## CuEu2O14S2Te2(0 1 0) surface in P-1, no. 2, outermost layer O, subsurface O and EuSO2Te
r²SCAN results
moment within spheres of topmost atoms (Eu): 6.11 μB
moment within spheres of topmost atoms (Cu): 0.45 μB

## EuKO3Pd(1 0 0) surface in C2/m, no. 12, outermost layer O, subsurface EuO
r²SCAN results
moment within spheres of topmost atoms (Eu): 6.14 μB

## Co3Ga4Mn(1 0 4) surface in P4/mmm, no. 123, outermost layer Co3Ga4Mn, subsurface Co3Ga4Mn
r²SCAN results
moment within spheres of topmost atoms (Co): 1.36 μB
moment within spheres of topmost atoms (Mn): 3.87 μB

## Cr2Zr(1 0 1) surface in I41/amd, no. 141, outermost layer half a layer of Cr, subsurface Zr
r²SCAN results
moment within spheres of topmost atoms (Cr): 3.52 μB

## Co2In5Zr4(1 0 0) surface in P2/m, no. 10, outermost layer half a layer of In, subsurface In and Zr
r²SCAN results
moment within spheres of topmost atoms (Co): 1.09 μB

## MnPdSb4(1 0 1) surface in P2/m, no. 10, outermost layer Sb, subsurface Sb and MnPd
r²SCAN results
moment within spheres of topmost atoms (Mn): 3.48 μB

## brannerite-type manganese metavanadate(1 0 -1) surface in C2/m, no. 12, outermost layer O, subsurface O and VO
r2SCAN+U results
moment within spheres of topmost atoms (Mn): 4.13 μB

## MnS4Y2(1 3 0) surface in Cmc21, no. 36, outermost layer S, subsurface Y and S
r²SCAN results
moment within spheres of topmost atoms (Mn): 4.31 μB

## CGeMn3(1 1 0) surface in Pm-3m, no. 221, outermost layer half a layer of Mn, subsurface MnGeC
r²SCAN results
moment within spheres of topmost atoms (Mn): 3.34 μB

## CaMn2O6Sr(1 1 0) surface in Pmc21, no. 26, outermost layer O, subsurface half a layer of Mn and O
r2SCAN+U results
moment within spheres of topmost atoms (Mn): 1.47 μB

## PuS in R-3m, (01-12) surface, ending in PuS over PuS
r²SCAN results
moment within spheres of topmost atoms (Pu): 4.93 μB

## CuMnO3SSr2(0 0 1) surface in P4/nmm, no. 129, outermost layer O, subsurface Sr
r²SCAN results
moment within spheres of topmost atoms (Mn): 3.20 μB

## Co3(BO3)2 in Pnnm, (001) surface, ending in Co over 2 O
r2SCAN+U results
moment within spheres of topmost atoms (Co): 2.49 μB

## Yb2O2Se in P-3m1, (01-11) surface, ending in O over Yb
r²SCAN results
moment within spheres of topmost atoms (Yb): 0.85 μB

## MnCo4Ge6 in I-42m, (001) surface, ending in 2 Ge over 2 Co
r²SCAN results
moment within spheres of topmost atoms (Mn): 4.36 μB

## GdTl(0 0 1) surface in P4/mmm, no. 123, outermost layer half a layer of Gd, subsurface Tl
r²SCAN results
moment within spheres of topmost atoms (Gd): 7.39 μB